Calculated properties

Calculations on LuMg(100) on BaWO4(001) with r2SCAN+rVV10 (remark: this method failed a lab check: work of separation) yield a work of separation per unit area of 0.54 J/m^2.
With r2SCAN+rVV10, we obtain for t-ZrO2(100) on HfSiO4(101) a work of separation per unit area of 2.45 J/m^2, a minimum interfacial distance of 2.02 angstrom and an interface dipole of -0.22 eV.
Calculations on Gd2O3(110) on Si(110) with r2SCAN+rVV10 yield a work of separation per unit area of 2.07 J/m^2, a minimum interfacial distance of 1.70 angstrom and an interface dipole of -3.39 eV.
With r2SCAN+rVV10, we obtain for SrTl(110) on PbTe(110) (remark: this method failed a lab check: work of separation) a work of separation per unit area of 0.94 J/m^2.